Calculated properties

Formula  Symmetry  System  experiment  Theory  Result
Al1 Sb1  -  (110) surface, 13.2 Å slab  bulk Al1 Sb1 (cubic, F-43m): band gap = 1.62 eV (298 K)  HSE06@PBE  computed band gap 1.26 eV
Hf1 Pt1 Si2  Pmn21, orthorhombic  (100) surface, 4.1 Å slab  -  PBE  mean distance to the nearest neighbour 2.508 Å; distance between the film's outermost nuclei 2.348 Å; shortest distance between two atoms 2.430 Å
ZrSe2  P63/mmc  -  ZrSe2 (1T, P-3m1): band gap = 1.1 eV  PBE  computed band gap 0.00 eV
S2 Ta1  R-3m, rhombohedral  -  -  PBE+D3(BJ)  density of states within about 0.4 eV of the Fermi level 0.433 states/eV per atom